Calculated properties

When CB electrons in Rb2TeSe2 in Cmc21 is calculated with r2SCAN + SOC (remark: The undoped crystal's own electrons and holes change the coefficient by 10 μV/K or more up to 10¹⁸ per cm³ at 900 K, and the second set's often at heavier doping and lower temperature too. Those values hang on the gap, and on giving electrons and holes the same relaxation time. r2SCAN usually makes a gap too narrow. HSE06 gives these bands a gap of 1.41 eV), the S at carrier concentration 1e+18 cm⁻³ and T = 300 K is -521 uV/K, the S at carrier concentration 1e+19 cm⁻³ and T = 300 K is -323 uV/K, the S at carrier concentration 1e+20 cm⁻³ and T = 300 K is -134 uV/K and the S at carrier concentration 1e+21 cm⁻³ and T = 300 K is -23 uV/K.

When CB electrons in SrCaMgP2 in Cmc21 is calculated with HSE06 + SOC, the S at carrier concentration 1e+18 cm⁻³ and T = 300 K is -394 uV/K, the S at carrier concentration 1e+19 cm⁻³ and T = 300 K is -204 uV/K and the S at carrier concentration 1e+20 cm⁻³ and T = 300 K is -64 uV/K.

When holes in BiRhTeO6 in P-31c is calculated with r2SCAN + SOC (remark: The undoped crystal's own electrons and holes change the coefficient by 10 μV/K or more up to 10¹⁸ per cm³ at 900 K, and the second set's often at heavier doping and lower temperature too. Those values hang on the gap, and on giving electrons and holes the same relaxation time. r2SCAN usually makes a gap too narrow. HSE06 gives these bands a gap of 2.36 eV), the S at carrier concentration 1e+18 cm⁻³ and T = 300 K is 647 uV/K, the S at carrier concentration 1e+19 cm⁻³ and T = 300 K is 449 uV/K, the S at carrier concentration 1e+20 cm⁻³ and T = 300 K is 256 uV/K and the S at carrier concentration 1e+21 cm⁻³ and T = 300 K is 92 uV/K.

When CB electrons in inverse spinel magnesium gallate in P4122 is calculated with r2SCAN + SOC, the S at carrier concentration 1e+18 cm⁻³ and T = 300 K is -340 uV/K, the S at carrier concentration 1e+19 cm⁻³ and T = 300 K is -157 uV/K and the S at carrier concentration 1e+20 cm⁻³ and T = 300 K is -43 uV/K.

We ran r2SCAN + SOC on CB electrons in C16H12Ag2N8 in P-1 (remark: The electrons are so heavy that they may hop rather than move in bands, which the calculation assumes) and found that its S at carrier concentration 1e+18 cm⁻³ and T = 300 K is -670 uV/K, its S at carrier concentration 1e+19 cm⁻³ and T = 300 K is -471 uV/K, its S at carrier concentration 1e+20 cm⁻³ and T = 300 K is -274 uV/K and its S at carrier concentration 1e+21 cm⁻³ and T = 300 K is -75 uV/K.

When mobile holes (h⁺) in strontium tetraphosphate in P-1 is calculated with HSE06 + SOC (remark: The holes are so heavy that they may hop rather than move in bands, which the calculation assumes), the S at carrier concentration 1e+18 cm⁻³ and T = 300 K is 716 uV/K, the S at carrier concentration 1e+19 cm⁻³ and T = 300 K is 517 uV/K, the S at carrier concentration 1e+20 cm⁻³ and T = 300 K is 317 uV/K and the S at carrier concentration 1e+21 cm⁻³ and T = 300 K is 104 uV/K.

When electrons in Hg2Cd2ZnSe5 in I-4m2 is calculated with r2SCAN + SOC (remark: The undoped crystal's own electrons and holes change the coefficient by 10 μV/K or more up to 10¹⁸ per cm³ at 600 K and up to 10¹⁸ at 900 K, and the second set's often at heavier doping and lower temperature too. Those values hang on the gap, and on giving electrons and holes the same relaxation time. r2SCAN usually makes a gap too narrow. HSE06 gives these bands a gap of 0.68 eV), the S at carrier concentration 1e+18 cm⁻³ and T = 300 K is -128 uV/K and the S at carrier concentration 1e+19 cm⁻³ and T = 300 K is -45 uV/K.

When mobile holes (h⁺) in BaZnBi2 in I4/mmm is calculated with HSE06 + SOC, the S at carrier concentration 1e+18 cm⁻³ and T = 300 K is 38 uV/K, the S at carrier concentration 1e+19 cm⁻³ and T = 300 K is 38 uV/K, the S at carrier concentration 1e+20 cm⁻³ and T = 300 K is 38 uV/K and the S at carrier concentration 1e+21 cm⁻³ and T = 300 K is 19 uV/K.

We ran HSE06 + SOC on CB electrons in In4Sn3O12 in P1 and found that its S at carrier concentration 1e+18 cm⁻³ and T = 300 K is -296 uV/K, its S at carrier concentration 1e+19 cm⁻³ and T = 300 K is -122 uV/K and its S at carrier concentration 1e+20 cm⁻³ and T = 300 K is -31 uV/K.

When mobile holes (h⁺) in 6H-BTO is calculated with HSE06 + SOC, the S at carrier concentration 1e+18 cm⁻³ and T = 300 K is 619 uV/K, the S at carrier concentration 1e+19 cm⁻³ and T = 300 K is 422 uV/K, the S at carrier concentration 1e+20 cm⁻³ and T = 300 K is 229 uV/K and the S at carrier concentration 1e+21 cm⁻³ and T = 300 K is 97 uV/K.

When mobile holes (h⁺) in In2AlAs3 in I-4m2 is calculated with r2SCAN + SOC (remark: The undoped crystal's own electrons and holes change the coefficient by 10 μV/K or more up to 10¹⁸ per cm³ at 900 K, and the second set's often at heavier doping and lower temperature too. Those values hang on the gap, and on giving electrons and holes the same relaxation time. r2SCAN usually makes a gap too narrow. HSE06 gives these bands a gap of 1.03 eV), the S at carrier concentration 1e+18 cm⁻³ and T = 300 K is 389 uV/K, the S at carrier concentration 1e+19 cm⁻³ and T = 300 K is 227 uV/K, the S at carrier concentration 1e+20 cm⁻³ and T = 300 K is 111 uV/K and the S at carrier concentration 1e+21 cm⁻³ and T = 300 K is 44 uV/K.

We ran HSE06 + SOC on CB electrons in Rb2ScSi4O10F in I4/m and found that its S at carrier concentration 1e+18 cm⁻³ and T = 300 K is -405 uV/K, its S at carrier concentration 1e+19 cm⁻³ and T = 300 K is -218 uV/K and its S at carrier concentration 1e+20 cm⁻³ and T = 300 K is -68 uV/K.

When holes in BaCaGe in Pnma is calculated with r2SCAN + SOC (remark: The undoped crystal's own electrons and holes change the coefficient by 10 μV/K or more up to 10¹⁹ per cm³ at 600 K and up to 10²⁰ at 900 K, and the second set's often at heavier doping and lower temperature too. Those values, of which some even have their sign reversed, hang on the gap, and on giving electrons and holes the same relaxation time. r2SCAN usually makes a gap too narrow. HSE06 gives these bands a gap of 0.68 eV), the S at carrier concentration 1e+18 cm⁻³ and T = 300 K is 547 uV/K, the S at carrier concentration 1e+19 cm⁻³ and T = 300 K is 351 uV/K, the S at carrier concentration 1e+20 cm⁻³ and T = 300 K is 167 uV/K and the S at carrier concentration 1e+21 cm⁻³ and T = 300 K is 53 uV/K.

We ran r2SCAN + SOC on CB electrons in CaSiTeO6 in P312 and found that its S at carrier concentration 1e+18 cm⁻³ and T = 300 K is -424 uV/K, its S at carrier concentration 1e+19 cm⁻³ and T = 300 K is -232 uV/K, its S at carrier concentration 1e+20 cm⁻³ and T = 300 K is -81 uV/K and its S at carrier concentration 1e+21 cm⁻³ and T = 300 K is -20 uV/K.

We ran HSE06 + SOC on mobile holes (h⁺) in caesium telluride in Pnma and found that its S at carrier concentration 1e+18 cm⁻³ and T = 300 K is 567 uV/K, its S at carrier concentration 1e+19 cm⁻³ and T = 300 K is 372 uV/K, its S at carrier concentration 1e+20 cm⁻³ and T = 300 K is 197 uV/K and its S at carrier concentration 1e+21 cm⁻³ and T = 300 K is 74 uV/K.

We ran r2SCAN + SOC on mobile holes (h⁺) in LiMg2Tl in Fm-3m (remark: The undoped crystal's own electrons and holes change the coefficient by 10 μV/K or more up to 10²¹ per cm³ at 300 K, up to 10²¹ at 600 K and up to 10²¹ at 900 K, and the second set's often at heavier doping and lower temperature too. Those values, of which some even have their sign reversed, hang on the overlap, and on giving electrons and holes the same relaxation time. r2SCAN can close a real gap. HSE06 gives these bands no gap) and found that its S at carrier concentration 1e+18 cm⁻³ and T = 300 K is -5 uV/K, its S at carrier concentration 1e+19 cm⁻³ and T = 300 K is -5 uV/K, its S at carrier concentration 1e+20 cm⁻³ and T = 300 K is -4 uV/K and its S at carrier concentration 1e+21 cm⁻³ and T = 300 K is 0 uV/K.

We ran HSE06 + SOC on electrons in Ag2CdSnS4 in I-42m and found that its S at carrier concentration 1e+18 cm⁻³ and T = 300 K is -268 uV/K, its S at carrier concentration 1e+19 cm⁻³ and T = 300 K is -104 uV/K and its S at carrier concentration 1e+20 cm⁻³ and T = 300 K is -29 uV/K.

We ran r2SCAN + SOC on electrons in Zn3(AsO4)2·4H2O in P-1 and found that its S at carrier concentration 1e+18 cm⁻³ and T = 300 K is -384 uV/K, its S at carrier concentration 1e+19 cm⁻³ and T = 300 K is -196 uV/K and its S at carrier concentration 1e+20 cm⁻³ and T = 300 K is -60 uV/K.

When CB electrons in calcite-type indium orthoborate is calculated with HSE06 + SOC, the S at carrier concentration 1e+18 cm⁻³ and T = 300 K is -394 uV/K, the S at carrier concentration 1e+19 cm⁻³ and T = 300 K is -205 uV/K and the S at carrier concentration 1e+20 cm⁻³ and T = 300 K is -64 uV/K.

We ran r2SCAN + SOC on mobile holes (h⁺) in ordered BaZr0.5Ti0.5N2 in P4mm (remark: The undoped crystal's own electrons and holes change the coefficient by 10 μV/K or more up to 10¹⁸ per cm³ at 900 K, and the second set's often at heavier doping and lower temperature too. Those values hang on the gap, and on giving electrons and holes the same relaxation time. r2SCAN usually makes a gap too narrow. HSE06 gives these bands a gap of 1.86 eV) and found that its S at carrier concentration 1e+18 cm⁻³ and T = 300 K is 545 uV/K, its S at carrier concentration 1e+19 cm⁻³ and T = 300 K is 349 uV/K, its S at carrier concentration 1e+20 cm⁻³ and T = 300 K is 174 uV/K and its S at carrier concentration 1e+21 cm⁻³ and T = 300 K is 87 uV/K.

We ran HSE06 + SOC on holes in LiGeBO4 in I-4 and found that its S at carrier concentration 1e+18 cm⁻³ and T = 300 K is 825 uV/K, its S at carrier concentration 1e+19 cm⁻³ and T = 300 K is 627 uV/K, its S at carrier concentration 1e+20 cm⁻³ and T = 300 K is 429 uV/K and its S at carrier concentration 1e+21 cm⁻³ and T = 300 K is 234 uV/K.

We ran r2SCAN + SOC on CB electrons in Sb3AsS6 in Pmc21 (remark: The undoped crystal's own electrons and holes change the coefficient by 10 μV/K or more up to 10¹⁸ per cm³ at 900 K, and the second set's often at heavier doping and lower temperature too. Those values hang on the gap, and on giving electrons and holes the same relaxation time. r2SCAN usually makes a gap too narrow. HSE06 gives these bands a gap of 1.42 eV) and found that its S at carrier concentration 1e+18 cm⁻³ and T = 300 K is -444 uV/K, its S at carrier concentration 1e+19 cm⁻³ and T = 300 K is -250 uV/K, its S at carrier concentration 1e+20 cm⁻³ and T = 300 K is -91 uV/K and its S at carrier concentration 1e+21 cm⁻³ and T = 300 K is -26 uV/K.

When CB electrons in strontium amide in I41/amd is calculated with HSE06 + SOC, the S at carrier concentration 1e+18 cm⁻³ and T = 300 K is -396 uV/K, the S at carrier concentration 1e+19 cm⁻³ and T = 300 K is -206 uV/K and the S at carrier concentration 1e+20 cm⁻³ and T = 300 K is -65 uV/K.

We ran HSE06 + SOC on mobile holes (h⁺) in Sc2O2(SeO3) in P21/c (remark: The holes are so heavy that they may hop rather than move in bands, which the calculation assumes) and found that its S at carrier concentration 1e+18 cm⁻³ and T = 300 K is 702 uV/K, its S at carrier concentration 1e+19 cm⁻³ and T = 300 K is 504 uV/K, its S at carrier concentration 1e+20 cm⁻³ and T = 300 K is 308 uV/K and its S at carrier concentration 1e+21 cm⁻³ and T = 300 K is 136 uV/K.

We ran HSE06 + SOC on mobile holes (h⁺) in kesterite silver zinc tin sulfide and found that its S at carrier concentration 1e+18 cm⁻³ and T = 300 K is 498 uV/K, its S at carrier concentration 1e+19 cm⁻³ and T = 300 K is 308 uV/K, its S at carrier concentration 1e+20 cm⁻³ and T = 300 K is 160 uV/K and its S at carrier concentration 1e+21 cm⁻³ and T = 300 K is 68 uV/K.

We ran r2SCAN + SOC on CB electrons in silver sulphate in I-42m and found that its S at carrier concentration 1e+18 cm⁻³ and T = 300 K is -404 uV/K, its S at carrier concentration 1e+19 cm⁻³ and T = 300 K is -214 uV/K and its S at carrier concentration 1e+20 cm⁻³ and T = 300 K is -69 uV/K.

When mobile holes (h⁺) in Ti3SnO8 in P2 is calculated with HSE06 + SOC, the S at carrier concentration 1e+18 cm⁻³ and T = 300 K is 669 uV/K, the S at carrier concentration 1e+19 cm⁻³ and T = 300 K is 472 uV/K, the S at carrier concentration 1e+20 cm⁻³ and T = 300 K is 284 uV/K and the S at carrier concentration 1e+21 cm⁻³ and T = 300 K is 138 uV/K.

When holes in Cu2ZnSiSe2S2 in C2 is calculated with r2SCAN + SOC, the S at carrier concentration 1e+18 cm⁻³ and T = 300 K is 566 uV/K, the S at carrier concentration 1e+19 cm⁻³ and T = 300 K is 370 uV/K, the S at carrier concentration 1e+20 cm⁻³ and T = 300 K is 188 uV/K and the S at carrier concentration 1e+21 cm⁻³ and T = 300 K is 91 uV/K.

When electrons in 6H-ZnS in P63mc is calculated with r2SCAN + SOC, the S at carrier concentration 1e+18 cm⁻³ and T = 300 K is -285 uV/K, the S at carrier concentration 1e+19 cm⁻³ and T = 300 K is -113 uV/K and the S at carrier concentration 1e+20 cm⁻³ and T = 300 K is -29 uV/K.

We ran HSE06 + SOC on mobile holes (h⁺) in Hg2SnSe4 in I-4 and found that its S at carrier concentration 1e+18 cm⁻³ and T = 300 K is 414 uV/K, its S at carrier concentration 1e+19 cm⁻³ and T = 300 K is 241 uV/K, its S at carrier concentration 1e+20 cm⁻³ and T = 300 K is 126 uV/K and its S at carrier concentration 1e+21 cm⁻³ and T = 300 K is 48 uV/K.

When mobile holes (h⁺) in silicon monotelluride in Cm is calculated with HSE06 + SOC, the S at carrier concentration 1e+18 cm⁻³ and T = 300 K is 552 uV/K, the S at carrier concentration 1e+19 cm⁻³ and T = 300 K is 354 uV/K, the S at carrier concentration 1e+20 cm⁻³ and T = 300 K is 166 uV/K and the S at carrier concentration 1e+21 cm⁻³ and T = 300 K is 44 uV/K.

We ran r2SCAN + SOC on mobile holes (h⁺) in yavapaiite-type BaGe(PO4)2 and found that its S at carrier concentration 1e+18 cm⁻³ and T = 300 K is 696 uV/K, its S at carrier concentration 1e+19 cm⁻³ and T = 300 K is 498 uV/K, its S at carrier concentration 1e+20 cm⁻³ and T = 300 K is 301 uV/K and its S at carrier concentration 1e+21 cm⁻³ and T = 300 K is 114 uV/K.